First-principles data

At the HSE06 level, P-site S (next to 4 Ga) in InGa2P2As (P3m1, no. 156) (1/8 substitution) (remark: doubtful) shows a net spin moment of the cell of 0.000 μB and a largest spin moment on one atom of 0.000 μB.

According to r2SCAN, RbBiO3 (Pm-3m, no. 221) has a density of states within about 0.4 eV of the Fermi level of 0.262 states/eV per atom.

According to rev-vdW-DF2, a neutral Se vacancy (next to 3 Ti) in TiSnSe4 (P-3m1, no. 164) (supercell size: 24 atoms, reference: pure elements) (remark: doubtful: it includes the strain energy of another functional's geometry) has a formation energy of 2.49 eV.

At the PBEsol level, a (010) slab of PdPt2Co3O6 (C2/m, no. 12) (thickness t = 4.2 Å) shows a mean distance to the nearest neighbour of 1.860 Å, a distance between the film's outermost nuclei of 2.801 Å and a shortest distance between two atoms of 1.820 Å.

According to PBE, a (110) slab of α-KBH4 (F-43m, no. 216) (thickness t = 4.7 Å) has a surface energy of 0.18 J/m2.

According to PBE+D3, Se-site Cl (site 4 of 7) in Al8Se7S (P3m1, no. 156) (1/28 substitution) (remark: doubtful: the moment doesn't fit the electron count, so bands are partly filled on this k-mesh) has a net spin moment of the cell of 0.778 μB and a largest spin moment on one atom of 0.130 μB.

According to MACE-MPA-0 (machine-learned potential), the (111) surface of L12 NbRu3 (Pm-3m) (11.2 Å film) has a surface energy of 2.25 J/m2.

At the r2SCAN level, Mg2VBr6 (P-31m, no. 162) shows a largest spin moment on one atom of 2.647 μB.

According to PBEsol, a (110) slab of B2 CoFe (thickness t = 10.0 Å) (remark: doubtful: it includes the strain energy of another functional's geometry) has a surface energy of 3.18 J/m2.

According to LDA, a neutral O vacancy (site 1 of 5) in Mn2SnMoO7 (Cm, no. 8) (periodic cell with 33 atoms) has a net spin moment of the cell of 28 μB and a largest spin moment on one atom of 4.040 μB.

At the PBEsol level, a (11-20) slab of TaInS2 (P-6m2, no. 187) (thickness t = 10.0 Å) (remark: doubtful) shows a density of states within about 0.2 eV of the Fermi level of 0.420 states/eV per atom.

According to rev-vdW-DF2, Zr-site Pb in ZrTi3N4 (Pm-3m, no. 221) (1/4 substitution) has a density of states within about 0.4 eV of the Fermi level of 0.417 states/eV per atom.

According to r2SCAN+D4, SbBr3 (R-3, no. 148) has a computed smallest direct gap of 2.897 eV.

At the PBEsol level, AlGaO3 (Cm, no. 8) shows a mean distance from Al to its 4 nearest neighbours of 1.847 Å.

According to PBE, the (11-20) surface of rhombohedral Sb (R-3m) (8.8 Å film) has a surface energy of 0.32 J/m2.

According to RPBE+D3, a sheet of BiSb3Se3Te3 (Cm) (2 layers) (remark: doubtful) has an ionization potential of 4.56 eV.